bare (0001) face of ruthenium, inhibitor layer of dichlorodimethylsilane (bound by SiMe2Cl2 → SiC2H5Cl2* + ½ H2), A = 1.57 nm², θ = 0.6 molecules nm⁻² by r2SCAN+rVV10 → mean length of the C-Ru bonds to the surface 2.16 Å, mean length of the Cl-Ru bonds to the surface 2.54 Å, mean Bader charge of a molecule's largest adsorbed fragment -0.32 e, change in the cell's dipole moment from the uninhibited surface (positive if its positive end points outward) 0.74 e Å